Calculated properties

C6H4ClNO (space group P21) by r²SCAN+D3(BJ) => direction-averaged hole mass mh (harmonic mean) 3.186 m_e
C4H12F4O2Se2Sn2 (space group P-1), +2.4% uniaxial strain along [100] by r²SCAN+D3(BJ) => direction-averaged hole mass mh (harmonic mean) 2.227 m_e
As2S3 (space group P-1), +1% biaxial strain in the (001) plane by rev-vdW-DF2 => direction-averaged hole mass mh (harmonic mean) 1.260 m_e, E_strained − E_unstrained 0.673 meV/atom, half-trace of the in-plane stress tensor (compression negative) 0.521 GPa
CsSnH (space group #11) by vdW-DF => direction-averaged hole mass mh (harmonic mean) 1.471 m_e